When the gas-phase protolysis Mo((CH3)3CN)2Cl2 + HI → Mo((CH3)3CN)2ClI + HCl is calculated with PW6B95-D3(BJ)//ωB97X-D3(BJ) (remark: the same calculation in ωB97M-V missed its lab check on activation energies), the H(TS) − H(separated reactants) at 298 K on the singlet (S = 0) surface is 26.0 kJ/mol.
When the ligand-exchange pathway from SiH₂I₂ + SiCl(CH₃)₃ to SiH₂ClI + SiI(CH₃)₃ in the gas phase is calculated with PW6B95-D3(BJ)//ωB97X-D3(BJ) (remark: not checked against measurements), the H(TS) − H(separated reactants) at 298 K on the singlet (S = 0) surface is 156.4 kJ/mol.
We ran DD-r²SCAN on the (Cl_{C} + V_{Si}) complex in 4H-silicon carbide in #186 (most stable geometry for each charge state) (remark: the spin is unsure; not checked against measurements) and found that its defect relaxation volume in charge state +1 at E_F = E_VBM is 7.6 Å3, its V_rel (q = +1, E_F = CBM) is 8.1 Å3, its sensitivity of the defect formation energy to biaxial tensile strain in the (001) plane, charge state +1, electron chemical potential at the VBM is -221 meV/%, its rate of change of the formation energy with uniaxial-stress tensile strain along [100], q = +1, Fermi energy at the valence band edge, lowest value over orientations is -112 meV/% and its upper limit over orientations of the formation energy vs. tensile strain slope, uniaxial stress along [100], charge +1, Fermi energy at the valence band edge is -76 meV/%.
We ran DLPNO-CCSD(T)/CBS//B3LYP-D4 plus ωB97M-V/SMD solvation on the aqueous cleavage of the Si-Cl bond of Si(SiH3)3-Cl (a cluster model of silicon after a halogen's etch) by OH⁻ (3 further explicit waters, etchant at 1 mol/L, direct path with no adduct) (remark: this method missed its lab check) and found that its largest free energy barrier at 25 °C measured from the reactants or any preceding minimum is 44.1 kJ/mol and its common logarithm of the transition-state theory (TST) rate per bond per second in 1 molar etchant at 25 °C is 5.1.
We ran DD-PBE0 on HSE06 geometries on La on Hf's site next to a vacancy of O in HfZrO4 in Pc (polar orthorhombic phase, Hf and Zr in alternate (001) planes, charge +2, spin 1/2, on the O site with 2 Hf and 1 Zr at a mean 2.11 Å, about C1 symmetry, nucleus: Zr with 7 O at 2.03 to 2.28 Å, 2.28 Å from the atom with the most spin) (remark: the defect's images may have set the spin's place) and found that its e²qQ/h (⁹¹Zr) is -34.9 MHz and its atomic spin population (Voronoi partitioning) is -0.005 electrons.
We ran hybrid DFT (HSE06) on an O vacancy adjacent to 2 Al atoms substituted for 2 Hf atoms near the monoclinic HfO₂(001)–amorphous SiO₂ interface (at a depth of 0.2 Å in monoclinic HfO₂ from interface 1) (remark: one site in one model) and found that its net spin polarization N↑ − N↓ in charge state -1 is 1 Bohr magnetons and its maximum Hirshfeld spin moment on a single atom (Si), charge state -1 is 0.63 Bohr magnetons.
We ran HISS on Al on Ti's site in anatase TiO2 in I41/amd (net spin 2 μB at charge +1 and 1 μB at charge 0) (remark: the same atoms are lower as another defect; the carrier changes its orbital on the way; such barriers missed their lab check, and real ones can be far lower) and found that its Marcus barrier height for electron trapping at the defect with charge +1 is 0.48 eV.
We ran HISS on an O vacancy with added H near the interface of SiO2 on Si0.75Ge0.25(001) strained to Si (5.6 Å into the amorphous SiO2 from interface 1) (remark: one site in one model; not checked against measurements) and found that its binding energy of H relative to a free H atom (positive if bound), charge state 0 before and after binding is 2.02 eV, its energy cost of removing the bound H as a free atom with the Fermi energy at the valence band edge E_v of Si₀.₇₅Ge₀.₂₅ is 2.64 eV, its hydrogen binding energy referenced to the isolated atom (Fermi energy at the center of the Si₀.₇₅Ge₀.₂₅ bandgap, positive if favorable) is 2.05 eV and its BE w.r.t. free H atom (positive = bound, E_F at Si₀.₇₅Ge₀.₂₅ CB edge) is 2.02 eV.
We ran PBEsol on rescaled r²SCAN geometries on helium trapped by the gold vacancy in purple plague in #225 (He coordinated by 8 Al and 5 Au, vacancy formation energy included, He referenced to He gas and removed Au to elemental Au) (remark: not checked against measurements; a site further from the vacancy may bind it more) and found that its E_sol (no ZPE) is 3.87 eV and its ΔE_sol (with r2SCAN ZPE correction) is 3.96 eV.
We ran transition-state theory on r²SCAN+rVV10 on a single Al adatom at a B step (with a triangular microfacet), with Zn in every second site of its edge, of Al(111) (remark: this method missed its lab check on barriers; the adatom is metastable, as it's lower once it enters or rearranges the surface; the added element's arrangement is assumed) and found that its terrace diffusion hop rate per path at 25 °C is 3.9e+10 s⁻¹ and its terrace diffusion hop rate per path at 100 °C is 9.5e+10 s⁻¹.
We ran PBE0-D3(BJ) on r²SCAN+rVV10 geometries on the reaction Zr-O + H2S → Zr-SH + H-O of one molecule with one Zr-O bond in glassy ZrO₂ (for one 2.23 Å bond chosen for a low-energy transition state, attacked Zr bonded to 6 O, leaving O bonded to 4 Zr at 96°, 100° and 121° to that bond) (remark: barely checked against measurements; a learned potential made the glass; other bonds change too; probably about 0.2 eV too low, to judge by coupled cluster on molecules; the search is unsure in glasses with a metal; includes the molecule's move from another atom, where it may react more easily; the attacked bond doesn't fully break) and found that its activation barrier ΔE‡ referenced to the molecule's most stable precursor state at the bond is 0.24 eV.
We ran hybrid DFT (HSE06) on Ni on Al's site in wurtzite AlN in P63mc (charge 0, spin 3/2, about C3v symmetry, nucleus: N with 3 Al at 1.88 Å and 1 Ni at 1.95 Å, 1.95 Å from the atom with the most spin, mean of 4 alike) and found that its isotropic ¹⁴N hfcc is 8.25 MHz, its ¹⁴N anisotropic hyperfine constant b (A∥ = a + 2b) is 2.58 MHz, its C_Q(¹⁴N) is 1.19 MHz, its EFG asymmetry (V_xx − V_yy)/V_zz is 0.02, its atomic spin population (Voronoi partitioning) is 0.212 electrons and its l = 0 projected spin population in the atom's PAW sphere is 0.011 electrons.
We ran BEEF-vdW on rev-vdW-DF2 geometries on an ordered monolayer of the silanetriol C18H40O3Si (O-H* + R-Si(OH)3 → O-Si(OH)2R* + H2O, R = octadecyl) on Si(111), with one OH on each top Si atom (remark: not checked against measurements; the silanes aren't cross-linked; a small difference, which magnifies errors) and found that its incremental reaction energy per added molecule (3.13 → 3.91 nm⁻², negative if exothermic) is -0.7 eV.
We ran HSE06 on r²SCAN geometries on an O atom (bonded to 1 Ga and 2 Zn; 3.86 Å from the defect) at an O vacancy (charge 0; the missing O was bonded to 3 Zn; nearest metals Zn at 1.6 Å, Zn at 1.7 Å, Zn at 2.1 Å, Zn at 3.0 Å and Zn at 3.0 Å) in amorphous indium gallium zinc oxide with an atomic ratio of In:Ga:Zn = 1:1:4 (remark: such values missed their lab check; a learned potential made the glass) and found that its ¹⁷O quadrupolar coupling constant C_Q is 6.05 MHz.
When the band of the umbrella of CH3 bonded to O (one mode per cell) at the reacting site after the step O-H* + Hf(MeCp)2Me(OMe) → O-Hf(MeCp)Me(OMe)* + MeCpH on α-cristobalite SiO2(101) with 4.9 single silanols per nm² (1.6 nm² cell) is calculated with DFT (PBEsol) (remark: not checked against measurements; the product may have lower forms), the IR intensity per cell with the field normal to the surface is 0.3 km/mol.
We ran LAK on r²SCAN+rVV10 geometries on 2H-MoTe2 (P63/mmc) with Se on 6.25% of the Te sites (1.6×10²¹ cm⁻³) (bulk layered crystal, periodic array of neutral dopants, at the undoped r2SCAN+rVV10 lattice, no spin-orbit coupling) (remark: not checked against measurements) and found that its computed intrinsic band gap of the host material is 0.942 eV and its computed gap between occupied and unoccupied bands of the doped supercell at the sampled k-points is 0.927 eV.